Simulation summary

Q: What does PBE give for VWO4 [P2/m]?
A: The magnetization M is 0.0 Bohr magnetons per atom.

Task: estimate the r2SCAN result for GaIn5Sb6 [C2/m] (under 2 GPa pressure).
Answer: lattice constant a 13.18 Å, b-axis length 6.002 Å, unit-cell parameter c 8.533 Å, mass density 7.148 g cm⁻³, avg. NN distance rNN 2.931 Å and d_min(Sb–first shell) 2.851 Å

Task: estimate the MACE-MPA-0 (machine-learned potential) result for PbCdCe3Ca3 [R-3m].
Answer: G_Hill 18.66 GPa, E_Hill 46.40 GPa, elastic stiffness constant C11 58.26 GPa, elastic stiffness constant C12 19.57 GPa, elastic stiffness constant C13 11.06 GPa and elastic stiffness constant C33 71.10 GPa

Task: estimate the PET-OMat-S (machine-learned potential) result for AlY2BN4 [Pm].
Answer: ΔEf -1.2 eV atom⁻¹